According to optB88-vdW//rev-vdW-DF2, SiHCl$_{2}$(ads) on NbSi$_{2}$(10$\bar{1}$2) (Si-term., 3.9 N(CH$_{3}$)$_{2}$/nm² preadsorbed) (lateral cell area: 1.53 nm²) (remark: the same calculation in rev-vdW-DF2 missed its lab check on clean surfaces; the surface itself rearranges; the layer rearranges into a higher form than its reference, and a lower one may exist) has a formation energy E$_{f}$ with respect to gaseous HCl, SiH$_{4}$ and H$_{2}$ of -1.78 eV and an adsorption energy relative to that on the clean surface (positive = destabilized) of 0.73 eV.
At the RPBE//rev-vdW-DF2 level, CH$_{2}$ on Ru(0001) precovered with C8H12 (1,5-cyclooctadiene) at 1.3 per nm² (1.59 nm² cell, cod: 1,5-cyclooctadiene) (remark: the same calculation in rev-vdW-DF2 missed its lab check on clean surfaces) shows a formation energy with CH$_{4}$(g) and H$_{2}$(g) as reference states of 1.00 eV.